An H atom (neighbours Ga at 1.64 Å (which has 3 O), In at 1.97 Å (4 O); nearest O at 2.59 and 2.71 Å) at an O vacancy holding two H (charge +2; as one H on metal and a hydroxyl; the missing O was bonded to 2 In and 1 Ga; nearest metals Ga at 1.7 Å, In at 2.0 Å, In at 2.4 Å, Ga at 3.3 Å and Zn at 3.8 Å) in a-InGaZnO4 at a low density of 4.75 g/cm³ was studied in HSE06 on r²SCAN geometries (remark: such values missed their lab check, which had only other elements; a learned potential made the glass), where its ²H quadrupole coupling constant C_Q equals 0.084 MHz and its quadrupolar asymmetry parameter ηQ equals 0.03.